interstitial Y in amorphous Ru₅₀Ti₅₀, relaxed from the largest voids, mean over sites / DFT-r2SCAN (remark: this method missed its lab check; a learned potential made the glass; the glass settled further at some sites; single hops understate the barrier to diffusion) / E_m of the easiest single hop 1.66 eV
tetragonal (P42/nmc) HfO2 with La on 12.5% of the cation sites and compensating vacancies on 3.12% of the O sites, clamped to the polar phase's (111) plane at +2% biaxial strain, in its own lowest orientation, one quasi-random Hf28La4O62 cell / HSE06 on r2SCAN+rVV10 geometries (remark: the same calculation in r2SCAN+rVV10 missed its lab check; the tetragonal cell is distorted, and is tetragonal only on average) / relative phase energy with the monoclinic film taken as zero -53.3 meV per formula unit
corundum (Al₂O₃), Si_Al, net spin 0 μB at charge -1 and 1 μB at charge -2 / DD-r2SCAN (remark: it has rearranged away from the named sites) / mass-weighted atomic displacement between the relaxed -1 and -2 charge states 3.60 amu^½ Å / largest atomic displacement between the -1 and -2 charge states 0.41 angstrom
polar orthorhombic (Pca21) Hf0.5Zr0.5O2 with Al on 6.25% of the cation sites and H on 3.12% of the anion sites, stress-free, one quasi-random Hf15Zr15Al2O62H2 cell, uniform polarization reversal with oxygen crossing the cation planes, through Pbcm / DFT-r2SCAN (remark: the same calculation in r2SCAN+rVV10 missed its lab check; real films switch at far lower fields) / forward intrinsic coercive field (maximum-slope estimate from the switching path) 17.5 MV/cm / theoretical intrinsic coercivity from the steepest slope of the polarization-reversal path, backward 16.2 MV/cm
hydroxylated, reconstructed tetragonal SrTiO₃(001) with a SrO termination, twofold Sr-bridging OH and lattice OH, after adsorbing 1.7 HCl per nm², 1.21 nm² cell / r2SCAN+rVV10 (remark: a rebuilt layer, which a real surface needn't reach) / N_broken (back bonds, per cell) 2
tetragonal MoSi₂ [I4/mmm], Pᵢ, another low site, P next to 4 Si and 3 Mo, host Si displaced off the lattice sites, 0.73 Å from the nearest ideal Si site / DFT-r2SCAN / net Bader charge of phosphorus -1.45 e / P Bader volume 15.0 Å³
SiH₃CH₃* → CH₃* + SiH₃* over CoSi(100) terminated by Co and Si, cyclopentadienyl precoverage 1.9 nm⁻², 1.56 nm² cell / harmonic transition-state theory on optB88-vdW//rev-vdW-DF2 (remark: the same calculation in rev-vdW-DF2 missed its lab check on clean surfaces' barriers; it may split as it lands) / log10 of the forward rate coefficient in s⁻¹ at 200 °C 0.5 / log10 of the forward rate coefficient in s⁻¹ at 300 °C 2.5 / log10 of the forward rate coefficient in s⁻¹ at 400 °C 3.9
a free-standing (-111) film of 6 cation layers cut from monoclinic (P21/c) ZrO2, 2×1 cell, bare, doped with 1 Si for Zr per 89 Å² cell, dopants in the middle layers / r2SCAN+rVV10 (remark: not checked against measurements; the k-mesh can miss a band edge) / ionization potential (IP) at the face with the higher vacuum level 6.86 eV / IE (lower-E_vac face) 6.67 eV / electron affinity of the surface with the higher vacuum level 3.09 eV / depth of the conduction band minimum below the lower of the two surface vacuum levels 2.89 eV / calculated E_g (counting any surface states) 3.77 eV